DFT results

| compound | symmetry | system | theory | electron effective mass [mₑ] |
|---|---|---|---|---|
| K₂TeBr₄I₂ | C2/m | (010) biaxial strain, ε_∥ = -3%, ε_⊥ = 0 | r2SCAN meta-GGA | 0.51 |